At the PBEsol level, CaZnIn [C2/m] shows an E_f of -0.4 eV atom⁻¹. According to HSE06+D3(BJ), C3H3N7S3 [P-1] (remark: doubtful: it includes the strain energy of another functional's geometry) has an E_f of 0.3 eV atom⁻¹. At the r2SCAN level, Zr12In2BiPb [Fm-3] shows an E_f of -0.3 eV atom⁻¹. According to LDA, BeMnSe2 [I-42d] has an E_f of -0.4 eV atom⁻¹. According to PBEsol, CaTeO3 [P2_1/c] has an E_f of -2.0 eV atom⁻¹. In experiments on CaTeO3 (phase not stated), the formation enthalpy is -1123 kJ/mol. According to PET-OMat-S (machine-learned potential), HfPdSb [P-62m] has an E_f of -0.6 eV atom⁻¹. At the r2SCAN level, Y2Mo2C3 [C2/m] shows an E_f of -0.5 eV atom⁻¹. According to r2SCAN, HfTaO4 [C2/m] has an E_f of -3.3 eV atom⁻¹. At the WC level, Mg2CuAlTe4 [I-42m] (remark: doubtful: it includes the strain energy of another functional's geometry) shows an E_f of -0.5 eV atom⁻¹. At the PBEsol level, MgHfRh4Zn2 [P4/mmm] shows an E_f of -0.6 eV atom⁻¹. At the r2SCAN level, TaPtGe [P2_1/m] shows an E_f of -0.4 eV atom⁻¹. At the SevenNet-l3i5 (machine-learned potential) level, In2TiFCl4 [P4/mmm] shows an E_f of -1.6 eV atom⁻¹. At the PBEsol level, CdAuSn [F-43m] shows an E_f of -0.2 eV atom⁻¹. According to PET-OMAD-S+D3(BJ) (machine-learned potential), Cs3Cl2Br [P-3m1] has an E_f of -2.1 eV atom⁻¹. At the PBEsol level, Ti5Zn3 [Cmmm] shows an E_f of -0.1 eV atom⁻¹. At the vdW-DF-C09 level, Fe9O10 [P-1] (remark: not the ground state; doubtful: it includes the strain energy of another functional's geometry) shows an E_f of -1.2 eV atom⁻¹. At the optB88-vdW level, Hf2MoAs6 [C222] (remark: doubtful: it includes the strain energy of another functional's geometry) shows an E_f of -0.3 eV atom⁻¹. According to RPA@r²SCAN, Ti2S2SeTe [Pm] has an E_f of -1.1 eV atom⁻¹. At the r2SCAN level, Zr4C2NO [R-3m] shows an E_f of -1.8 eV atom⁻¹. According to optB88-vdW, Hf2Pt2Se5Te3 [Pm] (remark: doubtful: it includes the strain energy of another functional's geometry) has an E_f of -0.7 eV atom⁻¹. At the r2SCAN level, Pb2MgGeS4 [Pmm2] shows an E_f of -0.7 eV atom⁻¹. At the HSE06 level, Hf2TaMoS8 [P3m1] (remark: doubtful: it includes the strain energy of another functional's geometry) shows an E_f of -1.2 eV atom⁻¹. According to r²SCAN+D3(BJ), Ge2Sn3S2Se8 [P3m1] has an E_f of -0.3 eV atom⁻¹. At the r²SCAN+rVV10 level, Ta3RhCo4Ir4 [P2/m] (remark: doubtful: it includes the strain energy of another functional's geometry) shows an E_f of -0.4 eV atom⁻¹.